{"compound": "In5GaNP4As", "space_group": "R3, rhombohedral", "method": "r²SCAN+D3(BJ)-ATM", "heat of formation [eV per atom]": -0.31}
{"compound": "BaGa2Ge2", "space_group": "Cmcm", "system": "neutral Ge interstitial, 30-atom cell, from the pure elements", "method": "r²SCAN", "E_form [eV]": 2.02}
{"compound": "HfPdNi", "space_group": "I4mm", "method": "PBEsol", "B0 [GPa]": 178}
{"compound": "MnFeGa2", "space_group": "P4/mmm, tetragonal", "method": "r²SCAN", "density of electronic states g(E) within roughly 0.4 eV on either side of the Fermi level [states/eV per atom]": 0.469, "spin polarisation of the electronic states near the Fermi level [%]": -9.98, "largest atomic spin magnetic moment [Bohr magnetons]": 3.388}
{"compound": "SnGe3Si10", "space_group": "Cm", "system": "As substituting for Ge (site 1 of 3), 1 in 6", "method": "r²SCAN", "length of lattice vector a [Å]": 28.00, "cell parameter along the b axis [Å]": 3.950, "c lattice constant [Å]": 5.552, "avg. dopant–NN distance (4 neighbors) [Å]": 2.450, "ΔV_atom/V_atom [%]": -0.195}
{"compound": "Ir2Co", "space_group": "I4/mmm, tetragonal", "system": "(001) slab, 10.9 Å thick", "method": "r²SCAN", "density of electronic states g(E) within roughly 0.2 eV on either side of the Fermi level [states/eV per atom]": 0.980, "spin polarisation of the electronic states near the Fermi level [%]": -5.22, "largest atomic spin magnetic moment [Bohr magnetons]": 2.090}
{"compound": "AgCuZn2", "space_group": "I-4m2, tetragonal", "system": "neutral Cu-on-Ag antisite defect, 36-atom supercell", "method": "r²SCAN+D4", "density of electronic states g(E) within roughly 0.4 eV on either side of the Fermi level [states/eV per atom]": 0.206}
{"compound": "Ga5N3As2", "space_group": "C2, monoclinic", "method": "PBEsol", "computed bandgap energy [eV]": 0.52}
{"compound": "Y8Ni4Al3Ga", "space_group": "I4/mmm", "method": "r²SCAN", "density of electronic states g(E) within roughly 0.4 eV on either side of the Fermi level [states/eV per atom]": 0.590, "energy of mixing ΔE_mix (reference states: Y2NiGa and Y2NiAl, both in space group P4/mmm) [meV per atom]": 2.062}
{"compound": "In2AlSb3", "space_group": "Pmmn, orthorhombic", "system": "(100) slab, 10.0 Å thick", "method": "PBEsol", "density of electronic states g(E) within roughly 0.2 eV on either side of the Fermi level [states/eV per atom]": 0.360}
{"compound": "BaAuIn2Ge", "space_group": "I4mm, tetragonal", "system": "(100) slab, 4.7 Å thick", "method": "optB88-vdW", "vacuum work function [eV]": 3.79}
{"compound": "MgCuInTe3", "space_group": "Cm", "system": "(010) surface, 8.9 Å film", "method": "r²SCAN", "computed bandgap energy [eV]": 1.46}
{"compound": "AgCuAl2S4", "space_group": "I-42m, tetragonal", "system": "(100) slab, 10.6 Å thick", "method": "r²SCAN", "computed bandgap energy [eV]": 1.09}
{"compound": "LaYAuSi3", "space_group": "Fmmm, orthorhombic", "method": "PBEsol", "density of electronic states g(E) within roughly 0.4 eV on either side of the Fermi level [states/eV per atom]": 0.347}
{"compound": "PbBi2O6", "space_group": "P-31m, trigonal", "method": "r²SCAN-L", "atomic volume [Å³ per atom]": 16.2}
{"compound": "Mg5Y", "space_group": "R32, rhombohedral", "system": "(10-10) slab, 4.8 Å thick", "method": "HSE06", "computed bandgap energy [eV]": 0.00}
{"compound": "Sn2HfF8", "space_group": "C2/m, monoclinic", "method": "WC", "remark": "doubtful", "average electron effective mass [mₑ]": 1.03}
{"compound": "MgFe4Sn6", "space_group": "I-42m, tetragonal", "system": "(100) slab, 9.8 Å thick", "method": "PBEsol", "remark": "doubtful", "spin polarisation of the electronic states near the Fermi level [%]": -43.71}
{"compound": "MgCdSeTe", "space_group": "Cc, monoclinic", "system": "neutral vacant Se site, 32-atom supercell", "method": "DD-RSH-CAM", "computed largest energy gap near the Fermi level [eV]": 2.542, "computed ε(lowest unoccupied) − ε(highest occupied) [eV]": 2.542}
{"compound": "BaSr4Au2O8", "space_group": "I4/mmm, tetragonal", "method": "HSE06", "heat of formation [eV per atom]": -2.01}
{"compound": "Cd3SSe2", "space_group": "P31m", "system": "As substituting for Se (site 2 of 2), 1 in 12", "method": "HSE06", "remark": "doubtful", "total magnetization of the cell [Bohr magnetons]": 1, "largest atomic spin magnetic moment [Bohr magnetons]": 0.215}
{"compound": "Y6In2NO", "space_group": "Fm-3m, cubic", "system": "S replacing N, with 14.3% sulfur", "method": "PBEsol", "density of electronic states g(E) within roughly 0.4 eV on either side of the Fermi level [states/eV per atom]": 0.468}
{"compound": "Mg5Bi", "space_group": "P-62m, hexagonal", "system": "(10-10) slab, 14.4 Å thick", "method": "r²SCAN", "surface energy [J m⁻²]": 0.72}
{"compound": "YCuMoWO8", "space_group": "P1, triclinic", "method": "PET-OMat-S (machine-learned potential)", "transverse wave speed cT in a polycrystalline solid [km s⁻¹]": 2.817, "Debye temperature (elastic) [K]": 393.8}
{"compound": "tiemannite (HgSe)", "system": "S replacing Se, site fraction 1/27", "method": "PBEsol", "computed ε(lowest unoccupied) − ε(highest occupied) [eV]": 0.000}
{"compound": "ScIr2Ga4", "space_group": "R-3m, rhombohedral", "system": "neutral Ir-on-Ga antisite defect (10-fold site), 49 atoms per supercell, pure elements as reference", "method": "PBEsol", "remark": "doubtful", "E_form [eV]": 0.96}
{"compound": "Cs3Ag2Cl3Br2", "space_group": "Fmmm, orthorhombic", "system": "Se replacing Cl (next to 6 Cs), site fraction 1/9", "method": "r²SCAN+rVV10", "total magnetization of the cell [Bohr magnetons]": 1, "largest atomic spin magnetic moment [Bohr magnetons]": 0.866}
{"compound": "ScCu4Ga3O8", "space_group": "P2/m, monoclinic", "method": "HSE06", "computed largest energy gap near the Fermi level [eV]": 2.548, "computed ε(lowest unoccupied) − ε(highest occupied) [eV]": 2.548}
{"compound": "UOS", "space_group": "P4/nmm, tetragonal", "method": "PBEsol", "remark": "doubtful", "density of electronic states g(E) within roughly 0.4 eV on either side of the Fermi level [states/eV per atom]": 1.781, "spin polarisation of the electronic states near the Fermi level [%]": 89.17}
{"compound": "Pt2In3", "system": "(0001) surface slab, t ≈ 11 Å, outermost In atoms replaced with Sn", "method": "LDA", "vacuum work function [eV]": 4.41}
{"compound": "Sc4In3N7", "space_group": "Immm, orthorhombic", "system": "neutral vacant Sc site (site 2 of 2), 28-atom supercell", "method": "DD-RSH-CAM", "computed largest energy gap near the Fermi level [eV]": 1.354, "computed ε(lowest unoccupied) − ε(highest occupied) [eV]": 0.000, "total magnetization of the cell [Bohr magnetons]": 3, "largest atomic spin magnetic moment [Bohr magnetons]": 0.541}
{"compound": "Rh2Cu2Zn3", "space_group": "R-3m, rhombohedral", "system": "(0001) slab, 6.0 Å thick", "method": "r²SCAN+SOC", "surface energy [J m⁻²]": 1.56}